DFT results

Pnma SrRuO3(010) on Pm-3m PrHg(100); r2SCAN+rVV10; work of separation (WoS) 5.49 J m⁻²; minimum interfacial distance 2.28 angstrom; CPD 1.56 eV
F-43m AgI(100) on P-4m2 InGaSb2(001) [zincblende (100)], fit 4; r2SCAN+rVV10 with HSE06 band edges (remark: not checked against measurements); valence band offset of AgI with respect to InGaSb2 -0.84 eV; conduction band offset of AgI with respect to InGaSb2 1.32 eV
Sb (0001) on top of BeAl2O4 (100); r2SCAN+rVV10 (remark: this method failed a lab check: a work of adhesion's change between two substrates); interfacial cleavage energy 0.54 J m⁻²; work of adhesion (capped at twice the metal surface energy) 0.54 J m⁻²; wetting angle 38 degrees
Fe (110) on top of polar orthorhombic hafnia-type ZrO2 (100); r2SCAN+rVV10 with HSE06 band edges; Schottky barrier Φ_n 1.39 eV
amorphous Al2O3/Fe3Ti interface; r²SCAN (remark: a learned potential made the glass); work function Φ of the detached electrode 3.560 eV; unrelaxed interfacial separation energy per unit area 3.046 J m⁻²
GaN (000-1) contacted by YC2; r2SCAN with HSE06 band edges (remark: this method failed its lab check); Schottky barrier Φ_n 0.72 eV; Schottky barrier Φ_p 2.44 eV
P-62m CaP (10-10)/F-43m GaN (110) heterointerface; r2SCAN+rVV10 with HSE06 band edges; valence band offset of CaP with respect to GaN 1.17 eV; conduction band offset of CaP with respect to GaN -0.81 eV
amorphous Al2O3/crystalline Ir3Ru interface, with 7 O/nm² at the interface; r²SCAN (remark: a learned potential made the glass; this method failed its lab check); EWF 6.512 eV
In_Si at the β-Si3N4/Si(111) interface, 1.95 x 10^14 cm^-2; r²SCAN (remark: includes band bending; an idealized interface; this method failed its lab check); dopant-induced potential step at the Si3N4/Si interface (positive when Si3N4 bands rise relative to Si) 0.27 eV
AgMg (110) on top of 4H-type SiC (11−20); r2SCAN+rVV10 with HSE06 band edges; Schottky barrier Φ_n 1.53 eV
Fm-3m SnF3 (100) with a Pm-3m TiIr3 (100) overlayer; r2SCAN+rVV10 (remark: this method failed a lab check: work of separation); work of separation (WoS) 1.33 J m⁻²
Fd-3m YPt2(111) on Pmn21 Te2SO7(110); r2SCAN+rVV10 (remark: this method failed a lab check: work of separation); work of separation (WoS) 3.16 J m⁻²
P-4m2 Si3Ge (110) [diamond structure (100)]/Cmcm InPO4 (011) heterointerface; r2SCAN+rVV10 with HSE06 band edges; valence band offset of Si3Ge with respect to InPO4 3.51 eV; conduction band offset of Si3Ge with respect to InPO4 -0.19 eV
Ge/Si(001) heterojunction with Zn on an interfacial Ge or Si site, 0.84 x 10^14 cm^-2; r²SCAN; interface segregation energy E_seg with respect to bulk Si -0.87 eV; interface segregation energy E_seg with respect to bulk Ge 0.17 eV
Cmc21 Mg2PN3(100) on Pnma LaGaO3(110); r2SCAN+rVV10 with HSE06 band edges; valence band offset of Mg2PN3 with respect to LaGaO3 2.81 eV; conduction band offset of Mg2PN3 with respect to LaGaO3 2.45 eV
Pna2_1 CdP2 (100) with a P4/mbm Hf3Si2 (110) overlayer; r2SCAN+rVV10; minimum interfacial distance 2.43 angstrom; interfacial dipole shift 0.24 eV
amorphous HfO2/crystalline Ti3MoN4 interface, with 2 O/nm² at the interface; r²SCAN (remark: a learned potential made the glass; this method failed its lab check); EWF 4.409 eV
Pm-3m Ti3AlC(100) on F-43m ZnSe(110); r2SCAN+rVV10 (remark: this method failed a lab check: work of separation); work of separation (WoS) 1.65 J m⁻²
interface of AlxGa1−xAs (x = 0.0625) with AlxGa1−xAs (x = 0.6875) on GaAs(001); HSE06+SOC; conduction band offset of Al0.6875Ga0.3125As with respect to Al0.0625Ga0.9375As 0.221 eV; valence band offset of Al0.0625Ga0.9375As with respect to Al0.6875Ga0.3125As 0.360 eV; calculated energy gap of Al0.0625Ga0.9375As 1.373 eV; calculated energy gap of Al0.6875Ga0.3125As 1.954 eV
Fd-3m NdMg2(110) on Ia-3 Dy2O3(110); r2SCAN+rVV10; minimum interfacial distance 2.00 angstrom; interfacial dipole shift 1.83 eV
TiZn2 on Ge(001); r2SCAN with HSE06 band edges (remark: this method failed its lab check); Schottky barrier Φ_n 0.49 eV; Schottky barrier Φ_p 0.17 eV
Pm-3m ScPd3(100) on Cmcm TiSi2(010); r2SCAN+rVV10; work of separation (WoS) 4.07 J m⁻²; minimum interfacial distance 2.34 angstrom; CPD -0.48 eV
amorphous Sr0.6La0.4O1.2 deposited on 4H-SiC; r2SCAN with hybrid band edges (remark: a learned potential made the glass; this method failed a lab check: barrier for electrons); electron tunneling barrier -0.53 eV
Ir (111) on top of CaZrO3 (001); r2SCAN+rVV10 with HSE06 band edges; Schottky barrier Φ_n 2.33 eV
IrSi on AlP(001); r2SCAN with HSE06 band edges (remark: this method failed a lab check: a barrier's change between two contacts on one III–V crystal; this method failed a lab check: a barrier's change between two nitrides or other such compounds on Si or Ge); Schottky barrier Φ_n 0.79 eV; Schottky barrier Φ_p 1.46 eV
Cmc2_1 ZrGeTe4 (010)/F-43m InSb (110) heterointerface; r2SCAN+rVV10 with HSE06 band edges; valence band offset of ZrGeTe4 with respect to InSb 0.09 eV; conduction band offset of ZrGeTe4 with respect to InSb 0.64 eV
interfacial tellurium impurity on silicon lattice sites, epitaxial NiSi2(111) on Si(111), type B, 1.95 x 10^14 cm^-2; r²SCAN (remark: an idealized interface; this method failed its lab check); interface segregation energy E_seg with respect to bulk Si -1.24 eV; impurity segregation energy (interface minus bulk NiSi2) -2.01 eV; transfer energy from bulk Si to bulk NiSi2 0.78 eV; change in n-type Schottky barrier height (doped − undoped) -0.49 eV
P2_1/m ZrSe3 (101) with a Pbca PdSe2 (001) overlayer; r2SCAN+rVV10; work of separation (WoS) 0.27 J m⁻²; minimum interfacial distance 3.18 angstrom; interfacial dipole shift -0.06 eV
Fd-3m C (100) with a Fm-3m CaS (100) overlayer; r2SCAN+rVV10; minimum interfacial distance 1.83 angstrom
P4_2/nmc ZrO2 (100)/I-42d CuAlS2 (110) heterointerface; r2SCAN+rVV10 with HSE06 band edges; valence band offset of ZrO2 with respect to CuAlS2 -3.46 eV; conduction band offset of ZrO2 with respect to CuAlS2 -0.90 eV
Fm-3m PbS(100) on P42/nmc ZrO2(001); r2SCAN+rVV10 with HSE06 band edges; valence band offset of PbS with respect to ZrO2 4.43 eV
I-42d AgAlS2 (103) with a P6_3/mmc Ti3SiC2 (0001) overlayer; r2SCAN+rVV10 (remark: this method failed a lab check: work of separation); work of separation (WoS) 2.96 J m⁻²